Calculated properties

* Sc2HfGe2 (space group P4/mbm): HSE DOS near E$_{F}$ (about ±0.2 eV) 0.565 states/eV per atom
* MnKSbI$_{6}$ (11$\bar{2}$0) surface (space group P312, #149), 11.3 Å thick film: r2SCAN+rVV10 magnetic moment per atom 0.56 μB per atom
* Al$_{4}$Ga$_{3}$N$_{7}$ (space group R3m, #160): HISS calculated widest band gap in the vicinity of the Fermi level 5.008 eV, calculated E$_{LUMO}$ − E$_{HOMO}$ 5.008 eV
* SnHf$_{3}$N$_{2}$ (space group P6$_{3}$/mmc, #194): r²SCAN DOS near E$_{F}$ (about ±0.4 eV) 0.267 states/eV per atom
* antimony telluride (space group P$\bar{3}$m1, #164), 2D slab, 1 ML: optB88-vdW formation energy from the elements -0.04 eV atom⁻¹
* TiMo3Te8 (space group Cm), I substituting for Te (site 1 of 4), 1 in 16: HSE (remark: doubtful: it includes the strain energy of another functional's geometry) substitution energy -0.35 eV
* Al$_{2}$V$_{5}$ (100) surface (space group C2/m, #12), 4.6 Å thick film: HSE E$_{vac}$ − E$_{F}$ 3.82 eV
* Ga$_{4}$In$_{2}$P$_{3}$Sb$_{3}$ (space group P3m1, #156), neutral In vacancy defect (next to 3 P and 1 Sb), periodic cell with 48 atoms: HISS (remark: doubtful: the moment doesn't fit the electron count, so bands are partly filled on this k-mesh) calculated E$_{LUMO}$ − E$_{HOMO}$ 0.000 eV, total spin moment m$_{s}$ of the cell 1.5 μ_B, largest on-site spin moment 0.244 μ_B
* AgNiRu$_{2}$ (space group Cmmm, #65), Cu substituting for Ag, 1/9 substitution: r²SCAN DOS near E$_{F}$ (about ±0.4 eV) 1.326 states/eV per atom
* ordered W$_{0.5}$Mo$_{0.5}$Ge$_{0.25}$Si$_{1.75}$ (space group Cm, #8), neutral W vacancy defect (next to 2 Ge and 8 Si), vs. pure elements, 36 atoms/cell: r²SCAN formation energy 3.06 eV
* NbMnLaBaO$_{6}$ (space group P1, #1), neutral O vacancy defect (site 1 of 6), periodic cell with 30 atoms: PBEsol+DMFT (remark: not the ground state) largest long-lived d-shell local moment in the paramagnetic state 4.804 μ_B, instantaneous d-shell moment (maximum over sites) 4.825 μ_B
* Cd7ZnSe8 (space group Cm), neutral Se vacancy (site 8 of 8), 32-atom cell, from the pure elements: PET-MAD-S 1.6+D3(BJ) (machine-learned potential) formation energy 2.82 eV
* Sn$_{2}$TeSe$_{6}$, neutral antisite Te on the Sn sublattice in a sheet, periodic cell with 27 atoms: HSE ionization potential (IP) 5.93 eV
* Ga$_{6}$Te$_{3}$SeS$_{2}$ (space group Cm, #8), 2D slab, number of layers: 2: HSE12s (remark: doubtful) EA 3.34 eV
* RhTa (space group Pmma, #51), Zr substituting for Ta (site 1 of 2), 1/12 substitution: r²SCAN a-axis length 13.71 angstrom, b-axis lattice constant 2.870 angstrom, lattice parameter c 4.812 angstrom, ⟨d⟩ from the doped site to its 12 NNs 2.848 angstrom, relative change in mean atomic volume 0.942 %
* Mn6Rh5Pd (space group Cmmm): r²SCAN B$_{0}$ 168 GPa
* FrLiHgSe2 (space group I-4m2): GGA-PBEsol (remark: without LO-TO splitting) highest phonon wavenumber at q = 0 (without LO–TO splitting) 275 cm-1
* ordered SrNa$_{2}$Se$_{0.5}$S$_{1.5}$ (space group Cm, #8): SevenNet-0 (machine-learned potential) isotropic shear modulus μ (Hill approximation) 18.10 GPa, E$_{Hill}$ 46.09 GPa, maximum zone-centre phonon frequency ω$_{max}$ of the modelled cell 218.7 cm-1, excess enthalpy over a mechanical mixture of P$\bar{3}$m1 SrNa$_{2}$S$_{2}$ and P$\bar{3}$m1 SrNa$_{2}$Se$_{2}$ 3.021 meV per atom, Poisson's ratio ν$_{H}$ in the Hill approximation 0.274, isotropic aggregate V$_{P}$ 4.527 km/s
* Ta$_{2}$Y$_{5}$O$_{12}$ (space group C2/m, #12): MACE-MPA-0 (machine-learned potential) volume 13.7 Å^3/atom
* PdTl2Cl6 (space group Fm-3m), (111) surface, 11.2 Å film: rev-vdW-DF2 ionization potential (IP) 7.19 eV
* Ag$_{2}$SrTe$_{2}$ (space group C2/c, #15): r²SCAN formation energy from the elements -0.81 eV atom⁻¹
* Ir$_{2}$CaB$_{2}$, thin film exposing the (010) face, ca. 9 Å thick, outermost calcium exchanged for gadolinium: GGA-PBEsol DOS near E$_{F}$ (about ±0.2 eV) 0.425 states/eV per atom, near-E$_{F}$ spin polarization -19.89 %, largest on-site spin moment 6.920 μ_B
* ordered Cd$_{0.5}$Hg$_{0.5}$Se (010) surface (space group Cm, #8), 4.3 Å thick film: rev-vdW-DF2 EA 3.98 eV
* Co$_{2}$LaSiP (space group I4mm, #107): GGA-PBEsol formation energy from the elements -0.94 eV atom⁻¹